compound	case	method	remark	displacement field D in the middle of the film [μC cm⁻²]
w-AlN(0001) parallel-plate capacitor (IrAl(110) plates, shorted, V = 0)	ferroelectric: 8 cation layers, single domain, electrodes: CsCl-type IrAl strained to the ferroelectric, interfaces: abrupt	r2SCAN+rVV10	not checked against measurements; the electrode is strained by up to 5.8%; sensitive to the k-mesh	135.4
shorted BaTiO3 FeCAP (P4mm phase, (001) orientation) with RuO2-terminated SrRuO3(001) on both sides	17 cation planes thick, ending in BaO, cubic perovskite SrRuO3 strained to fit the film, abrupt single-domain model, with La in place of all the outermost cations at its top interface, polarized away from the top interface, reached by spontaneous reversal from the opposite polarity	r2SCAN+rVV10	not checked against measurements; sensitive to spin; a band edge is near the Fermi level in r2SCAN+rVV10, so carriers may spill into the film	31.5
a shorted capacitor of tetragonal (P4mm) KNbO3 (001) between Co-ended CoAl(001) electrodes	17 cation planes thick, ending in NbO2, CsCl-type CoAl strained to fit the film, abrupt single-domain model	r2SCAN+rVV10	not checked against measurements; sensitive to the k-mesh; carriers spilled into the film in r2SCAN+rVV10, so barriers and fields reflect a pinned band edge, not the interface	23.0
a shorted capacitor of tetragonal (P4mm) BaTiO3 (001) between O-ended RuO2(110) electrodes	11 cation planes thick, ending in BaO, rutile RuO2 strained to fit the film, single domain	r2SCAN+rVV10	not checked against measurements; an interface reacted; sensitive to spin	23.7
shorted MIM capacitor with a wurtzite AlN(0001) layer and SrVO3(001) electrodes (VO2 termination)	8-cation-layer film, SrVO3 (cubic perovskite) strained to the film lattice, abrupt monodomain model	r2SCAN+rVV10	not checked against measurements; an electrode reconstructed; sensitive to spin	126.5
a shorted capacitor of tetragonal (P4mm) PbTiO3 (001) between RuO2-ended SrRuO3(001) electrodes	17 cation planes thick, ending in PbO, at -3% biaxial strain, cubic perovskite SrRuO3 strained to fit the film, abrupt single-domain model	r2SCAN+rVV10	not checked against measurements; sensitive to spin; carriers spilled into the film in r2SCAN+rVV10, so barriers and fields reflect a pinned band edge, not the interface	102.5